| compound | case | method | remark | result | measured |
|---|---|---|---|---|---|
| rock-salt gallium nitride | - | DFT (PBEsol) | - | ρ<sub>calc</sub> 7.386 g cm⁻³; mean nearest-neighbour (NN) spacing 2.111 Å; unit cell dimension a 4.223 Å; ⟨d<sub>NN</sub>⟩ (Ga site, 6-fold coordination) 2.111 Å | GaN (wurtzite, P63mc): density = 6.15 g/cm³ |
| Br<sub>6</sub>PbTi | 2D form, uniaxial Δa/a<sub>0</sub> = +3.2%, with a the shortest lattice vector | GLLB-SC | doubtful | hole effective mass (harmonic mean over directions) 1.127 m₀ | - |